{"compound": "initially bare tetragonal SrTiO3(001), TiO2-ended, after replacing 5.0 O per nm² by S", "system": "1.21 nm² cell", "method": "r2SCAN+rVV10", "remark": "a rebuilt layer, which a real surface needn't reach; from a provisional projection", "mean ICOHP of S–Sr pairs for added S bonded to 1 Sr and 2 Ti [eV]": -1.03, "mean S–Sr BO from ICOBI for added S bound to 1 Sr and 2 Ti": 0.16, "mean sulfur–titanium ICOHP for newly added sulfur bonded to 1 strontium and 2 titanium [eV]": -3.55, "mean S-Ti bond order ICOBI for added S bonded to 1 Sr and 2 Ti": 0.79}
{"compound": "reaction Ru(CH₃)Cl₃* + H* → RuCl₃* + CH₄* on the Al/Ru-terminated RuAl(110) surface", "method": "harmonic transition-state theory on rev-vdW-DF2", "remark": "this method missed its lab check on barriers; the saddle is only one stage's, and another may be higher; DFT didn't follow the whole path", "base-10 logarithm of the per-site forward rate constant in s⁻¹ at 200 °C and unit coverages": 3.3, "base-10 logarithm of the per-site forward rate constant in s⁻¹ at 300 °C and unit coverages": 5.1, "base-10 logarithm of the per-site forward rate constant in s⁻¹ at 400 °C and unit coverages": 6.4, "log10 of the reverse rate constant in s⁻¹ at 300 °C, per site at unit coverages": 8.6}